Simulation summary

| Formula | Case | Theory | Remark | Vertical IE [eV] | IE_ad [eV] | EA_v [eV] | Adiabatic EA [eV] | Negative-ion vertical detachment energy [eV] |
|---|---|---|---|---|---|---|---|---|
| gaseous GaH(OiPr) | name: hydrido(isopropoxo)gallium | B2GP-PLYP-D3(BJ)//ωB97X-D3(BJ) | not checked against measurements | 7.74 | 6.75 | 0.89 | 1.49 | 1.90 |